First-principles data

At the DFT (PBEsol) level, a neutral Pt vacancy (next to 4 In, 6 Pd and 2 Pt) in PtPdIn (space group C2/m) (36-atom cell) shows a density of states within about 0.4 eV of the Fermi level of 0.356 states/eV per atom.
According to RS-DDH, a neutral missing Al atom (site 4 of 4) in InGaAl₄P₆ (space group #156) (48-atom supercell) (remark: doubtful: the moment doesn't fit the electron count, so bands are partly filled on this k-mesh) has a computed widest gap near the Fermi level of 0.872 eV, a computed gap between filled and empty levels of 0.000 eV, a net spin moment of the cell of 1.5 μB and a largest spin moment on one atom of 0.291 μB.
According to hybrid DFT (HSE06), SrSn2O3 (space group Cmcm) has a hole mass (harmonic mean over directions) of 0.262 m_e.
At the DFT (r2SCAN) level, Nb incorporated on the Si sublattice in wurtz-stannite Cu₂HgSiS₄ (site fraction 1/4) (remark: doubtful: two programs disagree under PBEsol) shows a net spin moment of the cell of 1 μB and a largest spin moment on one atom of 0.518 μB.
According to hybrid DFT (HSE06), Ir incorporated on the Cd sublattice in α-cadmium diphosphide (site fraction 1/16) has a computed widest gap near the Fermi level of 0.742 eV and a computed gap between filled and empty levels of 0.000 eV. Experiment gives undoped CdP2 (phase not stated) a band gap of 2.02 eV.
According to r2SCAN+rVV10, La incorporated on the Ba sublattice (12-fold site) in Ba₈Sr₆Ir (space group #148) (site fraction 1/16) has a density of states within about 0.4 eV of the Fermi level of 1.289 states/eV per atom.
At the DD-r2SCANH level, BeZnTe2 (space group Pmn21) shows a computed widest gap near the Fermi level of 2.961 eV and a computed gap between filled and empty levels of 2.961 eV.
According to MGGAC, the (100) surface of TaAsTe (space group Immm) (5.4 Å film) has a density of states within about 0.2 eV of the Fermi level of 0.461 states/eV per atom.
According to OFR2, Ta substituting for Hf in HfFeZn4 (space group F-43m) (1 in 4) (remark: doubtful: it includes the strain energy of another functional's geometry) has a substitution energy of 1.3 eV.
According to r2SCAN+SOC, a neutral Al-on-Zr antisite in Hf2ZrAl (space group P4/mmm) (32-atom cell, from the pure elements) (remark: doubtful: it includes the strain energy of another functional's geometry) has a formation energy of -0.3 eV.
At the DFT (PBEsol) level, Cs₂Au₂I₅Br (space group #42) (remark: doubtful: the gap is so narrow that the bands may be crossed or inverted) shows a computed band gap of 0.1 eV.
At the DFT (r2SCAN) level, Mg5Y (space group P4/mmm) shows a formation energy of 0.0 eV per atom.
According to WC, Au incorporated on the Pb sublattice (site 1 of 2) in MgPb₄S₅ (space group #12) (site fraction 1/12) (remark: doubtful: it includes the strain energy of another functional's geometry) has a substitution energy of 1.9 eV.
According to DFT (r2SCAN), BaCu₂Sb₂Se₆ (space group #2) (remark: doubtful) has a hole mass (harmonic mean over directions) of 1.262 m_e.
At the r2SCAN+SOC level, Ta₂Nb₅ (space group #139) shows a density of states within about 0.4 eV of the Fermi level of 1.355 states/eV per atom.
At the r2SCAN-L level, As substituting for Bi in SrAuBi (space group P63/mmc) (1 in 8) (remark: doubtful: it includes the strain energy of another functional's geometry) shows a substitution energy of -0.5 eV.
At the r2SCAN+D3(BJ)-ATM level, As incorporated on the Te sublattice (site 3 of 4) in Cd₃SeTe₂ (space group #8) (site fraction 1/12) shows a substitution energy of 1.6 eV.
According to hybrid DFT (HSE06), the (100) surface of CaMgGa3 (space group I-4m2) (4.2 Å film) has a computed band gap of 0.0 eV.
According to hybrid DFT (HSE06), Zn incorporated on the Al sublattice in Co₂FeAl (space group #225) (site fraction 1/8) has a largest spin moment on one atom of 3.198 μB.
According to DFT (PBEsol), HfNbCSn (space group #186) has a volume of 16 Å³ per atom.
At the MS-PBEl level, Bi incorporated on the Nb sublattice in diniobium carbide (Nb₂C) (space group #164) (site fraction 1/18) (remark: doubtful: it includes the strain energy of another functional's geometry) shows a substitution energy of 4.0 eV.
At the DFT (LDA) level, Rh₂In₅ (space group #12) shows a computed band gap of 0.0 eV.
According to hybrid DFT (HSE06), Ta₁₅Ru (space group #221) has a density of states within about 0.4 eV of the Fermi level of 0.971 states/eV per atom.
According to DFT (PBEsol), a (001)-oriented surface of Pt₄NiCu₄ (space group #139) (7.3 Å thick film) has a mean distance to the nearest neighbour of 2.552 Å, a distance between the film's outermost nuclei of 5.423 Å and a shortest distance between two atoms of 2.524 Å.
At the r2SCAN+SOC level, a (110)-oriented surface of TaW₅ (space group #12) (12.0 Å thick film) (remark: doubtful: it includes the strain energy of another functional's geometry) shows a surface energy of 4.0 J/m².
According to r2SCAN+D3(BJ), a nanosheet of NbSe₂Br₂ (space group #12) (1-layer slab) (remark: doubtful) has a hole mass (harmonic mean over directions) of 3.582 m_e.
According to HISS, a (10-10) film of Mg3Y3Zn2Al (about 13 Å thick (on the ordered crystal's own axes)) (remark: doubtful: the cells may differ in a second way, such as a distortion that only some of them made, so their differences needn't come from the stated change) has a work function of 3.2 eV.
At the DFT (PBEsol) level, Zn incorporated on the In sublattice in Rh₂PtIn (space group #123) (site fraction 1/8) shows a substitution energy of 0.3 eV.
At the DFT (r2SCAN) level, a sheet of BiIn3Te6 shows an ionization potential of 4.7 eV.
At the vdW-DF2 level, a (010)-oriented surface of TaMn₂B₄ (space group #71) (4.7 Å thick film) shows a work function of 5.2 eV.
At the HISS level, a (001)-oriented surface of yttrium(III) selenide (Y₂Se₃) (space group #70) (6.0 Å thick film) shows an ionization potential of 5.8 eV.
At the hybrid DFT (HSE06) level, the neutral H interstitial in MgHfNi₄ (space group #216) (24-atom supercell, referenced to the pure elements) (remark: doubtful: it includes the strain energy of another functional's geometry) shows a formation energy of 0.3 eV.